First-principles data

Within GGA-PBEsol, rhombohedral ordered HfAs₀.₅P₀.₅(112̄0) (space group R3m) (10.9 Å thin film) is found to have a specific surface energy of 2.00 J/m².
Within PET-OMat-S (machine-learned potential), the (101) surface of Ti5GaSb2 (space group I4/mcm) (11.5 Å film) is found to have a specific surface energy of 1.41 J/m².
Within r²SCAN, orthorhombic CaNi₂P₄(010) (space group Fddd) (4.6 Å thin film) is found to have a specific surface energy of 1.03 J/m².
cubic AlCuMnPt(110) (space group F4̄3m) (6.4 Å thin film) was studied in GGA-PBEsol, where its specific surface energy equals 1.66 J/m².
Within GGA-PBEsol, monoclinic BaGaSb₃Sn(010) (space group P2₁/m) (4.5 Å thin film) is found to have a specific surface energy of 0.32 J/m².
rhombohedral ordered Rb₂Se₀.₅Te₀.₅(112̄0) (space group R3̄m) (8.7 Å thin film) was studied in TM (remark: doubtful: it includes the strain energy of another functional's geometry), where its specific surface energy equals 0.24 J/m².
Within WC, hexagonal InOSr₃(112̄0) (space group P6₃/mmc) (10.9 Å thin film) (remark: doubtful: it includes the strain energy of another functional's geometry) is found to have a specific surface energy of 0.89 J/m².
The (010) surface of Ba2SrS3 (space group Immm) (9.3 Å film) was studied in HSE06, where its specific surface energy equals 0.34 J/m².
Within HISS, tetragonal Ca₄Mg(001) (space group P4̄2₁c) (7.7 Å thin film) (remark: doubtful: it includes the strain energy of another functional's geometry) is found to have a specific surface energy of 0.57 J/m².
Within HSEsol, monoclinic N₅Zr₄(001) (space group C2/m) (20.4 Å thin film) (remark: doubtful: it includes the strain energy of another functional's geometry) is found to have a specific surface energy of 1.43 J/m².
Within GGA-PBEsol, orthorhombic CdS₃Te₂Zn₄(100) (space group Imm2) (8.1 Å thin film) is found to have a specific surface energy of 0.32 J/m².
Within r²SCAN, trigonal Ag₃Co₂Cu(112̄0) (space group P3m1) (6.7 Å thin film) is found to have a specific surface energy of 1.14 J/m².
The (0001) surface of hcp Hf (space group P63/mmc) (10.0 Å film) was studied in GGA-PBEsol, where its specific surface energy equals 1.89 J/m².
The (110) surface of HfPdNi (space group I4mm) (6.9 Å film) was studied in mBEEF (remark: doubtful: it includes the strain energy of another functional's geometry), where its specific surface energy equals 1.55 J/m².
Within r²SCAN, the (11-20) surface of SrIn2N2 (space group P63/mmc) (7.0 Å film) is found to have a specific surface energy of 1.11 J/m².
tetragonal CGa₂V₆(101) (space group I4/mmm) (17.6 Å thin film) was studied in GGA-PBEsol, where its specific surface energy equals 2.55 J/m².
monoclinic AgSe₃SrY(100) (space group P2₁/m) (8.0 Å thin film) was studied in WC (remark: doubtful: it includes the strain energy of another functional's geometry), where its specific surface energy equals 0.75 J/m².
Within HSE06, hexagonal C₂Hf₄InSb(112̄0) (space group P6̄m2) (5.0 Å thin film) (remark: doubtful: it includes the strain energy of another functional's geometry) is found to have a specific surface energy of 2.10 J/m².
Within HSEsol, orthorhombic CaCu₂Ga₄Y(010) (space group Amm2) (10.6 Å thin film) (remark: doubtful: it includes the strain energy of another functional's geometry) is found to have a specific surface energy of 1.36 J/m².
Within GGA-PBEsol, tetragonal Ni₂P₂Tb(100) (space group I4/mmm) (5.7 Å thin film) is found to have a specific surface energy of 1.77 J/m².
tetragonal MoPt₅V₄(110) (space group P4/mmm) (3.8 Å thin film) was studied in HSE06 (remark: doubtful: it includes the strain energy of another functional's geometry), where its specific surface energy equals 2.64 J/m².
Within GGA-PBEsol, rhombohedral Cd₄NaP₃(112̄0) (space group R3̄m) (6.5 Å thin film) is found to have a specific surface energy of 0.64 J/m².
cubic AsBiPd(001) (space group P2₁3) (9.5 Å thin film) was studied in SCAN+rVV10 (remark: doubtful: it includes the strain energy of another functional's geometry), where its specific surface energy equals 0.75 J/m².
orthorhombic Pd₃V₂(001) (space group Cmcm) (8.7 Å thin film) was studied in MEAM (force field), where its specific surface energy equals 1.97 J/m².
Within HSE06, orthorhombic IrRh₃(110) (space group Pmmm) (10.9 Å thin film) (remark: doubtful: it includes the strain energy of another functional's geometry) is found to have a specific surface energy of 2.42 J/m².
Within MACE-MPA-0 (machine-learned potential), monoclinic HfO₄V(010) (space group P2/c) (15.3 Å thin film) is found to have a specific surface energy of 0.50 J/m².
tetragonal Cl₂Fr₄O(100) (space group I4/mmm) (11.6 Å thin film) was studied in PET-MAD-S 1.6 (machine-learned potential), where its specific surface energy equals 0.05 J/m².
Within rev-vdW-DF2, monoclinic As₂La(010) (space group P2₁/c) (10.2 Å thin film) (remark: doubtful: it includes the strain energy of another functional's geometry) is found to have a specific surface energy of 0.95 J/m².
trigonal C₃TaVW(112̄0) (space group P3m1) (6.1 Å thin film) was studied in HISS+SOC (remark: doubtful: it includes the strain energy of another functional's geometry), where its specific surface energy equals 2.95 J/m².
The (010) surface of In3P2As (space group Cc) (12.6 Å film) was studied in MACE-MPA-0 (machine-learned potential), where its specific surface energy equals 0.50 J/m².
rhombohedral AuCsF₆(112̄0) (space group R3̄) (11.9 Å thin film) was studied in GGA-PBEsol, where its specific surface energy equals 0.07 J/m².
Within r2SCAN+SOC, the (11-20) surface of BaMgAuZn (space group R3m) (7.0 Å film) is found to have a specific surface energy of 0.70 J/m².